First-principles data

noncrystalline HfO2 having OH at an areal density of 6.7 per nm², plus the surface species produced by O-H* + Ru(PhEt)(Et-chd) → O-Ru(PhEt)(Et-chd·H)*, reaction Ru(PhEt)(Et-chd·H)* + H2 → RuH(PhEt)* + Et-chd·H2, 1.19 nm² cell, gas at 10 Pa by transition-state theory on ωB97M-V//r2SCAN+rVV10 (remark: not checked against measurements; a lower path may exist; one patch of a glass that a learned potential made; the precursor's own reaction is doubtful; the saddle may be that of another motion) → Arrhenius activation energy of the reaction from the adsorbed state at 250 °C 1.34 eV, log k (base 10, k in s⁻¹) for the surface reaction from the adsorbed state at 250 °C -1.0, decadic logarithm of the reverse reaction rate constant, k in s⁻¹, at 250 °C 8.8, lg of the reactive collision probability at the surface at 250 °C -13.6
bare W(110), reaction Hf(NEtMe)4 → C12H31HfN4* + H* (by C-H scission; Hf(NEtMe)4 = tetrakis(ethylmethylamido)hafnium) at a full inhibitor layer of butanethiol (bound by BuSH → C4H9S* + ½ H2; 6.1 per nm²), 1.48 nm² cell by rev-vdW-DF2//r2SCAN+rVV10 (remark: not checked against measurements; from a constrained structure, not a true saddle) → apparent activation energy relative to the separated reactants 6.16 eV, energy barrier with respect to the adsorbed state 6.67 eV, ΔETS, inhibited minus uninhibited surface, each at its best site 8.98 eV
α-cristobalite SiO2(101) with 4.9 Si-H per nm², reaction Si-H* + RuO4 → Si-(RuO4·H)*, 1.63 nm² cell by rev-vdW-DF2//r2SCAN+rVV10 (remark: r2SCAN+rVV10 missed its lab check on barriers; a lower, reacted state exists) → energy barrier with respect to the adsorbed state 0.39 eV
bare TiN(100) surface, reaction Ru(acac)2(CO)2 → C12H13O6Ru* + H* (by C-H scission, with the H going to the surface's N; Ru(acac)2(CO)2 = bis(acetylacetonato)dicarbonylruthenium) at a full inhibitor layer of aniline (bound by aniline → C6H6N* + ½ H2; 4.5 per nm²), less one molecule per cell,, 1.78 nm² cell by rev-vdW-DF2//r2SCAN+rVV10 (remark: not checked against measurements) → E(adsorbed products) − E(separated reactants) 1.30 eV
bare Ru(0001) slab, (cyclopentadienyl)tris(dimethylamido)hafnium adsorbed on a full inhibitor layer of (dimethylamino)dimethyl(octyl)silane (bound by SiMe2(nOct)(NMe2) → SiC12H28N* + ½ H2; 1.9 per nm²), less one molecule per cell,, 1.57 nm² cell, gas at 10 Pa by transition-state theory on rev-vdW-DF2//r2SCAN+rVV10 (remark: not checked against measurements; a better pose may have been missed; the inhibitors move aside, over an unknown barrier; the reference layer relaxed to a lower form; with estimated vibrations) → log10 of the equilibrium fractional coverage of the molecular (non-dissociated) precursor state at 250 °C, ignoring its reactions -4.3